First-principles data

tetragonal Cs2RhF4Cl2 (I4/mmm), (100) facet, d_slab = 6.9 Å
functional: PBEsol
valence band maximum below the vacuum level: 6.22 eV

cubic ScCu5 (F-43m), magnesium-for-scandium substitution (MgSc), Mg doping level: 12.5%
functional: HSE06
mean density of states in a window of roughly ±0.4 eV centred on E_F: 0.416 states/eV per atom

monoclinic CrCo5 (C2/m), (100) facet, d_slab = 7.3 Å
functional: r²SCAN
remark: doubtful
work function Φ: 4.43 eV

monoclinic PdPt9Al6 (Pm), far configuration
functional: r²SCAN
mean density of states in a window of roughly ±0.4 eV centred on E_F: 0.277 states/eV per atom
defect pairing energy (negative when pairing is favourable): -0.026 eV